Simulation summary

[HSE06] tetragonal SrCoRuGe₂ [#119], neutral vacant Ge site (VGe), 25-atom supercell: density of states N(E) averaged over approximately EF ± 0.4 eV = 0.314 states/eV per atom